When WV3C2N2 (#187) is calculated with PBEsol, the average DOS within approximately ±0.2 eV of the Fermi level is 0.680 states/eV per atom, the electron spin polarization in an energy window around EF is -10.72 % and the max. atomic spin moment ms is 0.322 μB.
When Co3Cu3Bi2 (Amm2) is calculated with vdW-DF2, the average DOS within approximately ±0.2 eV of the Fermi level is 1.026 states/eV per atom, the electron spin polarization in an energy window around EF is -62.97 % and the max. atomic spin moment ms is 1.457 μB.